Calculated properties

GaSe-prototype InS (one layer) over a polar α-In<sub>2</sub>Se<sub>3</sub>-prototype Ga<sub>2</sub>Se<sub>3</sub> monolayer, 1×1 on 1×1 cells, the polar layer strained to fit, as the polar layer's dipole switches from away from GaSe-type InS to toward it by optB86b-vdW (remark: not checked against measurements) => change in the electric potential rise from the lower to the upper vacuum region 2.038 V, change in the mean electrostatic potential at GaSe-type InS's atoms relative to the polar layer's 0.977 V
the reaction Ti(C6H6)2* → Ti(cyclo[CCHCHCHCHCH])(C6H6)* + H* on Si-terminated C54-TiSi2(111) precovered with 5.5 I per nm², 1.82 nm² cell by optB88-vdW//rev-vdW-DF2 (remark: the same calculation in rev-vdW-DF2 missed its lab check on clean surfaces' barriers; the barrier may be too low, as DFT didn't follow the whole path; it binds differently on the clean surface) => ΔE<sub>a</sub>,app (covered − clean), with gas-phase reference states -0.04 eV
amorphous Ga-Zn oxide (Ga:Zn = 1:2), O atom (bonded to 1 Ga and 2 Zn; 3.15 Å from the defect) at an O vacancy holding one H (charge +1; as H on metal; the missing O was bonded to 1 Ga and 2 Zn; nearest metals Ga at 1.8 Å, Zn at 1.9 Å, Zn at 2.4 Å, Zn at 3.3 Å and Zn at 3.4 Å) by LAK on r2SCAN geometries (remark: such values missed their lab check; a learned potential made the glass) => ¹⁷O C_Q 4.79 MHz
an O vacancy in amorphous In-Zn oxide (In:Zn = 5:1), 174-atom sample no. 2 by HISS + transition-state theory with r2SCAN prefactors (remark: a learned potential made the glass; not checked against measurements) => log₁₀(D / cm² s⁻¹) in charge state +2 at 100 °C -15.6, log₁₀(D / cm² s⁻¹) in charge state +2 at 200 °C -12.4, log₁₀(D / cm² s⁻¹) in charge state +2 at 300 °C -10.4
ZrSiO<sub>4</sub> in I4<sub>1</sub>/amd, vacant O site next to a La-for-Zr substitution, charge -2, spin 1/2, about Cs symmetry, nucleus: La with 7 O at 2.33 to 2.60 Å, part of the defect, 3.49 Å from the atom with the most spin by DD-PBE0 on HSE06 geometries (remark: hardly checked against measurements for such a metal; the isotropic part lacks core polarization) => isotropic hyperfine constant a<sub>iso</sub> of ¹³⁹La -34.0 MHz, lanthanum-139 axial hyperfine parameter b (with A∥ = a + 2b) -5.41 MHz
wurtzite ZnO in P6<sub>3</sub>mc, S-for-O substitution next to a Cu-for-Zn substitution, charge 0, spin 1/2, about Cs symmetry, nucleus: O with 4 Zn at 1.98 to 1.99 Å, 2.85 Å from the atom with the most spin by DD-PBE0 on HSE06 geometries => a<sub>iso</sub>(¹⁷O) -4.11 MHz, axial component of the ¹⁷O hyperfine tensor, (A∥ − A<sub>iso</sub>)/2 -1.56 MHz, nuclear quadrupole coupling constant of ¹⁷O 0.42 MHz, spin density integrated over the atom's Voronoi cell 0.008 electrons
parallel-plate capacitor of wurtzite-type Al<sub>0.67</sub>Sc<sub>0.33</sub>N(0001) with both Pt(111) plates grounded, 8 cation planes thick, ordered alloy with zigzag chains of the rarer cation, fcc Pt strained to fit the film, single domain, with 1/3 F added for each outermost cation at its top interface, polarized away from the top interface by RPBE on r2SCAN+rVV10 geometries (remark: not checked against measurements; an interface reacted) => top-interface CBO shift from the stoichiometric-interface value 0.19 eV
amorphous HfO2 on amorphous InGa3Zn2O8, O atom (bonded to 3 Ga at 1.93 to 2.04 Å; 3.7 Å from the defect's centre; 4.0 Å into the amorphous InGa3Zn2O8 from the other interface) at an O vacancy with added 2 H (charge +4; 6.2 Å into the amorphous InGa3Zn2O8 from the interface) in a stack by PBEsol ΔSCF on HSE06 geometries (remark: atoms' shifts narrowly missed their lab check; one small model of the interface; includes a wider rearrangement of the stack; atoms move off their sites; the passivant doesn't stay bonded at the defect) => O 1s binding energy shift with respect to the same atom without the defect 0.87 eV, ΔE<sub>B</sub>^initial(O 1s) vs. the same atom without the defect 1.05 eV, final-state term of ΔE<sub>B</sub>(O 1s) relative to the same atom in the defect-free model -0.18 eV
surface Si<sub>3</sub>H<sub>8</sub> splitting into SiH<sub>3</sub>SiH<sub>2</sub> and SiH<sub>3</sub>, all adsorbed, on Ni/Si-terminated NiSi(111) precovered with 1.3 iPr-amd per nm², 1.54 nm² cell, iPr-amd: N,N'-diisopropylacetamidinate by harmonic transition-state theory on r2SCAN+rVV10//rev-vdW-DF2 (remark: the same calculation in rev-vdW-DF2 missed its lab check on clean surfaces' barriers; the layer rearranges into a higher form than its reference, and a lower one may exist) => common logarithm of the rate constant of the back reaction in s⁻¹ per site, at 300 °C and unit coverages -4.7, log10 of the probability of reaction per impinging gas molecule at 300 °C, provided the layer does not block it -2.4
a 3-atom Nb cluster on monolayer MoTe2, unreacted with the surface by rev-vdW-DF2 (remark: the same calculation in r2SCAN+rVV10 missed its lab check; the program warned about an electronic state; the heaped form may be barely stable, or a saddle) => heaped or upright form energy, taken relative to the flat-lying form 0.85 eV
C in Fd-3m, C self-interstitial next to S on a lattice site, lowest-energy configuration for each charge state by hybrid DFT (HSE06) => formation enthalpy change ΔH<sub>f</sub> of the defect (q = +1, E<sub>F</sub> = E<sub>VBM</sub>) at -1.5% hydrostatic volumetric strain 735 meV, formation enthalpy change ΔH<sub>f</sub> of the defect (q = +1, E<sub>F</sub> = E<sub>VBM</sub>) at +1.5% hydrostatic volumetric strain -716 meV, strain-induced change in formation energy of the defect in charge state +1 with the Fermi level at the valence band maximum, most favourable orientation, (001) biaxial strain of -2% 1272 meV, strain-induced change in formation energy of the defect in charge state +1 with the Fermi level at the valence band maximum, most favourable orientation, (001) biaxial strain of +2% -1882 meV, formation energy at -1% strain under [110] uniaxial stress relative to the unstrained crystal, charge state +1, energetically most favourable orientation, Fermi level at the valence band maximum 275 meV, formation energy at +1% strain under [110] uniaxial stress relative to the unstrained crystal, charge state +1, energetically most favourable orientation, Fermi level at the valence band maximum -502 meV
a-InGaZnO<sub>4</sub> (6.9 OH/nm²), reaction O-H* + SnBr4 → O-SnBr3* + HBr (first ligand exchange), 1.16 nm² surface cell by r2SCAN+rVV10 (remark: this method missed its lab check on barriers; a higher saddle may lie on the way; a lower path may exist; no saddle was found; one patch of a glass that a learned potential made; other bonds change too) => forward barrier from the adsorbed state 1.33 eV, overall ΔE‡ including the desorption step (greatest rise from any state to any that follows it) 1.33 eV
Fe monomer on Zn(0001) by RPBE (remark: the same calculation in r2SCAN+rVV10 missed its lab check on barriers) => E<sub>d</sub> (hopping, easiest direction) 0.150 eV, activation barrier for atomic exchange between the adatom and the surface layer 0.505 eV
RuF₅* → RuF₄* + F* on Ru(0001) precovered with 7.9 NH/nm², 1.02 nm² cell by r2SCAN+rVV10//rev-vdW-DF2 (remark: the same calculation in rev-vdW-DF2 missed its lab check on clean surfaces' barriers; the layer rearranges into a higher form than its reference, and a lower one may exist) => activation barrier relative to the adsorbed reactant 0.66 eV, E<sub>TS</sub> − E(gas-phase reactant) -4.16 eV, ΔE<sub>a</sub>,app (covered − clean), with gas-phase reference states 0.36 eV
gaseous N(OH), name: hydroxonitrogen by binary-encounter-Bethe (BEB) theory on G0W0 levels//ωB97X-D3(BJ) (remark: not checked against measurements) => total electron impact ionisation cross-section at 12 eV 0.0652 Å², total electron impact ionisation cross-section at 15 eV 0.282 Å², total electron impact ionisation cross-section at 20 eV 0.897 Å², total electron impact ionisation cross-section at 30 eV 2.02 Å², total electron impact ionisation cross-section at 50 eV 3.17 Å², total electron impact ionisation cross-section at 70 eV 3.58 Å²
bare (101) surface of anatase TiO<sub>2</sub>, C atom (bonded to 3 H and C) of intact adsorbed EtSH, θ = 0.86 nm⁻² by r2SCAN on r2SCAN+rVV10 geometries => ground-state partial charge on C from Bader analysis 0.07 e, Bader charge of C with the core hole (hole charge included) -1.09 e, increase in the adsorbate's Bader electron population with the core hole (an overestimate of the charge transfer) 0.10